{"compound": "GaN", "system": "vacancy–Si defect pair (Vac(Ga)–Si(Ga)), charge 0, spin 1, about C1 symmetry, nucleus: Ga with 4 N at 1.93 to 1.95 Å, 3.89 Å from the atom with the most spin, mean of 2 alike", "method": "r2SCAN on HSE06 geometries", "remark": "the ground state is unsure; the isotropic part lacks core polarization; in a test radical the isotropic part was over 25% off the all-electron value", "isotropic ⁶⁹Ga hyperfine coupling a [MHz]": -51.1, "axial ⁶⁹Ga hyperfine coupling b (A∥ = a + 2b) [MHz]": 0.53}